[r2SCAN+rVV10] Ca2PdTe (space group R-3m, No. 166): cell volume per atom = 28.4 Å^3/atom
[r2SCAN+rVV10] Cs2NaGaI6 (space group Fm-3m, No. 225): cell volume per atom = 40.5 Å^3/atom